r2SCAN+rVV10 on rescaled rev-vdW-DF2 geometries gives ferromagnetic Ni(100) with one Ni atom at a depth of 3.4 Å replaced by Cl (remark: the same calculation in rev-vdW-DF2 missed its lab check on pure metals) an energy to replace nickel with chlorine, using ferromagnetic solid nickel and gas-phase HCl minus ½ H2 as reservoirs of 3.16 eV and an E_segr from a like site at 5.2 Å depth to this site (negative if exothermic) of -0.06 eV.

BEEF-vdW on rescaled rev-vdW-DF2 geometries gives a substitutional Sn atom in the top layer of Nb(110) (remark: the same calculation in rev-vdW-DF2 missed its lab check on pure metals) an E_f(Sn_Nb) with μ_Sn from solid α-Sn and μ_Nb from solid Nb of -1.57 eV and an E_segr from a like site at 4.6 Å depth to this site (negative if exothermic) of -0.98 eV.